Computed values

SnSb2Te4 (space group R-3m), Ga substituting for Sn, 1 in 4 by DFT-LDA -> calculated E_gap (HOMO-LUMO) 0.000 eV